additional Br atom in a-W<sub>2</sub>N, in one cell, at the most stable site, with nearby atoms W 2.47, W 2.57, W 2.72, N 2.81, W 3.11 Å away
functional: r²SCAN
remark: a most stable site has a host atom moved to another place, and a lower one may have been missed; a learned potential made the glass
lowest of the three normal-mode frequencies of bromine in a rigid host: 146 1/cm
ν<sub>2</sub> of Br (fixed host, ν<sub>1</sub> ≤ ν<sub>2</sub> ≤ ν<sub>3</sub>): 151 1/cm
highest of the three local vibrational mode (LVM) frequencies of Br in the frozen host: 238 1/cm